Simulation summary

compound  space group  case  lab value  functional  remark  result
cubic gallium monophosphide  -  Se-for-Ga substitution, dopant: Se, 6.25%  undoped GaP (zincblende, F-43m): band gap = 2.25 eV (300 K)  HSE12  doubtful  calculated maximum bandgap in the neighbourhood of the Fermi energy 0.817 eV
ScNbRuRh  F-43m  (110) surface, 11.2 Å film  -  LDA  doubtful: it includes the strain energy of another functional's geometry  E_surf 2.2 J/m²
MnBiSe₂Br  -  (001)-cut slab, ~13 Å thick, outermost Bi replaced by As  -  r2SCAN  -  density of states N(E) averaged over approximately EF ± 0.2 eV 0.162 states/eV per atom; degree of spin polarisation around EF 65.02 %; largest on-site spin moment 4.501 μ_B
cubic strontium hafnium aluminum oxide Sr₂HfAlO₆  Fm-3m, cubic  neutral vacant Hf site, simulation box of 40 atoms  -  vdW-DF  -  density of states N(E) averaged over approximately EF ± 0.4 eV 0.826 states/eV per atom
rhombohedral Ba-Pt-Ga compound Ba₂PtGa  R3m, rhombohedral  neutral vacant Ga site, simulation box of 28 atoms  -  r2SCAN  -  density of states N(E) averaged over approximately EF ± 0.4 eV 0.847 states/eV per atom
(100)-oriented tetragonal In₄PAs₂Sb surface  I-42m, tetragonal  film thickness 12.3 Å  -  HISS  doubtful  work function Φ 4.7 eV
monoclinic Cu₄Te₂S  P2₁/m, monoclinic  neutral N at an interstitial site, 28-atom supercell, referenced to the pure elements  -  PET-OMat-S (machine-learned potential)  -  energy of formation 1.7 eV
face-centered cubic gold  -  substitutional Ag atom, dopant: Ag, 6.25%  -  r2SCAN  -  a-axis length 4.123 Å; ⟨dNN⟩ (dopant site, 12-fold coordination) 2.909 Å; volumetric strain based on volume per atom -0.048 %
Mn3FeSi4  R3  neutral Fe vacancy, 32-atom cell  -  rSCAN  -  density of states N(E) averaged over approximately EF ± 0.4 eV 0.436 states/eV per atom; degree of spin polarisation around EF -40.73 %; M_tot per cell 26.91 μ_B; largest on-site spin moment 2.463 μ_B
MoPt2  Immm  (100) surface, 5.5 Å film  -  PET-MAD-S 1.6 (machine-learned potential)  -  E_surf 2.5 J/m²
TiNbCo4Al2  P-4m2  neutral Nb vacancy, 32-atom cell  -  r²SCAN+rVV10  -  density of states N(E) averaged over approximately EF ± 0.4 eV 0.710 states/eV per atom
cubic Li-Pt-Al compound Li₂PtAl  F-43m, cubic  neutral Li-on-Pt antisite, simulation box of 64 atoms  -  HSE06  -  density of states N(E) averaged over approximately EF ± 0.4 eV 0.303 states/eV per atom
rhombohedral gallium germanide Ga₆Ge₅  R-3c, rhombohedral  neutral interstitial Ga, supercell size: 44 atoms, chemical potential limit: Ga-rich  -  LDA  doubtful: it includes the strain energy of another functional's geometry  energy of formation 1.3 eV
CdSn7O8  Pmm2  sheet, 1 layer  -  rVV10  -  formation energy -1.2 eV per atom
tetragonal Mg-Y-Pt compound Mg₂YPt₉  P4/mmm, tetragonal  -  -  PBEsol  -  density of states N(E) averaged over approximately EF ± 0.4 eV 0.753 states/eV per atom
trigonal AsP₂S₆  P-31m, trigonal  -  -  r²SCAN+D3(BJ)  -  ρ 3.226 g/cc; average nearest-neighbor distance 2.322 Å; a-axis length 5.766 Å; lattice constant c 5.885 Å; average distance from As to its 6 nearest neighbors 2.498 Å; average distance from P to its 6 nearest neighbors 2.300 Å